Compound	Symmetry	System	Functional	Remark	Result	lab value
InGaNSb	P3m1	-	DFT-PBEsol	-	unit-cell parameter a 3.875 Å; lattice constant c 6.587 Å; D_calc 6.209 g/cm³; average nearest-neighbor distance 2.183 Å; shortest interatomic distance d_min 1.933 Å	-
fcc calcium	No. 225	-	DFT-PBEsol	-	N(E) within ~0.2 eV of E_F 1.244 states/eV per atom	-
tetragonal MoFeAl (100)	No. 107	4.2 Å film	DFT-PBE	doubtful	N(E) within ~0.2 eV of E_F 1.227 states/eV per atom	-
RuPt	P4/mmm	-	DFT-PBEsol	-	D_calc 17.41 g/cm³; average nearest-neighbor distance 2.700 Å; average distance between Pt and its 12 nearest neighbours 2.713 Å; average distance between Ru and its 12 nearest neighbours 2.713 Å	-
rhombohedral PbSiGe3C5	No. 160	-	GFN1-xTB (tight binding)	-	ΔE_mix vs. R3m PbSi4C5 and R3m PbGe4C5 -31.37 meV atom⁻¹	-
cubic lithium oxide (110)	No. 225	4.9 Å film	PBE+D3(BJ)	-	surface energy σ 1.6 J/m²	-
tetragonal Ga2SbP	No. 115	P-site Te (TeP), 1 in 8	PBE+D4	doubtful: it includes the strain energy of another functional's geometry	substitution energy 0.6 eV	-
D022 tantalum trialuminide	No. 139	neutral vacant Ta site (VTa), 36-atom cell	DFT-PBE	-	N(E) within ~0.4 eV of E_F 0.237 states/eV per atom	-
cobalt monoboride	-	(010)-oriented film, about 11 Å thick, with C for the outermost B	DFT-PBE	-	N(E) within ~0.2 eV of E_F 0.635 states/eV per atom; degree of spin polarisation around E_F -7.56 %; largest local magnetic moment (spin contribution) 0.277 μ_B	-
monoclinic ScGa2Al3N6	No. 8	-	DFT-PBEsol	-	low-frequency dielectric constant 10	-
monoclinic SnSi4C3Ge2	No. 8	C-site B (BC) (site 1 of 3), 16.7% B	GFN1-xTB (tight binding)	-	N(E) within ~0.4 eV of E_F 0.219 states/eV per atom	-
orthorhombic Ti3WC2	No. 46	neutral Ti-on-W antisite defect (TiW), 24-atom cell	r2SCAN+SOC	-	N(E) within ~0.4 eV of E_F 0.594 states/eV per atom	-
monoclinic Hf2Zr3S10	No. 12	-	r2SCAN+D3(BJ)	-	unit-cell parameter a 22.31 Å; b 3.655 Å; lattice constant c 8.625 Å; D_calc 4.663 g/cm³; average nearest-neighbor distance 2.549 Å; angle β between the conventional lattice vectors a and c 105.5 degrees	-
cubic tungsten	No. 223	-	DFT-PBE	-	D_calc 18.66 g/cm³; average nearest-neighbor distance 2.613 Å; unit-cell parameter a 5.077 Å; average distance between W and its 12 nearest neighbours 2.902 Å	density 19 g/cm³ (β-W (A15), X-ray density from lattice constant), a = 5.05 Å (β (A15, Cr3Si type), 298 K, varies with preparation method)
YAl2N3	P21/m	(100) surface, 16.7 Å film	DFT (r2SCAN)	-	surface energy σ 3.1 J/m²	-
tetragonal CuMgZnGaS4	No. 82	-	DFT-PBE	-	electron band mass 0.19 m0	-